Simulation summary

amorphous InGaZnO_x (In/Ga/Zn molar ratio 1/2/1), metal atom (of those within 4 Å) whose 1s level changes most at an O vacancy (charge +2) by r2SCAN (remark: such values missed their lab check, which had only other elements; a learned potential made the glass; some sites aren't minima in HSE06; some sites include a lasting rearrangement of the glass) => size of the quadrupole coupling C_Q of ¹¹⁵In (mean over 6 sites where that is In) 231 MHz, size of the quadrupole coupling C_Q of ¹¹⁵In (lowest of 6 sites where that is In) 156 MHz, size of the quadrupole coupling C_Q of ¹¹⁵In (highest of 6 sites where that is In) 314 MHz, scatter (1σ) of the size of the quadrupole coupling C_Q of ¹¹⁵In (over 6 sites where that is In) 65 MHz
amorphous In-Ga oxide (In:Ga = 1:1), metal with a share of the trapped electrons at an O vacancy holding one H (charge -1; with two electrons trapped on metals) by r2SCAN (remark: such values missed their lab check, which had only other elements; a learned potential made the glass; some sites may ionize in a larger cell; some sites aren't minima in HSE06; some sites include a lasting rearrangement of the glass; most sites are probably less stable than at charge +1) => size of the quadrupole coupling C_Q of ¹¹⁵In (mean over the 13 sites where it's bonded to 4 O) 294 MHz, size of the quadrupole coupling C_Q of ¹¹⁵In (mean over the 8 sites where it's bonded to 5 O) 238 MHz